Simulation summary

HSE06 hybrid DFT run on monoclinic BeS (Cc, No. 9) finished: computed band gap = 3.33 eV [observed: BeS (F-43m): band gap = 5.5 eV]
r2SCAN meta-GGA run on tetragonal AsLiO6Te (P4_2nm, No. 102), (001) slab (remark: may be polar) finished: surface energy per unit area = 1.09 J/m^2